We ran HSE06 on Cu2CdSnTe4 (I-42m) (-2.4% biaxial strain in the (110) plane) and found that its computed smallest direct gap is 0.586 eV.